When Al4Se3S in P3m1 (on the lattice of Ga4Se3S) is calculated with PBE+D3(BJ), the calculated smallest direct gap is 1.769 eV.